First-principles data

With LAK ΔSCF on r2SCAN geometries, we obtain for an O atom (neighbours Zn at 1.92 Å (which has 4 O), Zn at 1.94 Å (4 O), Zn at 1.96 Å (4 O), Zn at 2.02 Å (4 O)) in amorphous In-Zn oxide (In:Zn = 1:5) (defect-free, quenched sample 2) (remark: not checked against measurements; a learned potential made the glass) a core-level O 1s binding-energy shift (relative to its element's mean in the defect-free film) of 0.21 eV.
Calculations on an Al atom occupying a Si lattice site neighboring an As atom occupying a Si lattice site in α-quartz silica (P3_221, No. 154) (charge 0, atom: O with 1 As at 1.64 Å and 1 Al at 1.81 Å, 1.6 Å from the defect) with HSE06 ΔSCF on r2SCAN geometries (remark: such values missed their lab check) yield a core-level O 1s binding-energy shift (relative to the perfect crystal) of 0.26 eV.
With r2SCAN ΔSCF, we obtain for an O atom (neighbours Ga at 1.92 Å (which has 5 O), In at 2.05 Å (5 O), In at 2.12 Å (6 O)) in amorphous In-Ga-Zn-O (In:Ga:Zn = 2:2:1) (defect-free, melt-quenched sample 4) (remark: not checked against measurements; a learned potential made the glass) a core-level O 1s binding-energy shift (relative to its element's mean in the defect-free film) of -0.56 eV.
With PBEsol ΔSCF on r2SCAN geometries, we obtain for a Si atom occupying a Ge lattice site in α-quartz germanium dioxide (charge 0, atom: O with 1 Si at 1.63 Å and 1 Ge at 1.74 Å, 1.6 Å from the defect) (remark: such values missed their lab check) a core-level O 1s binding-energy shift (relative to the perfect crystal) of 0.12 eV.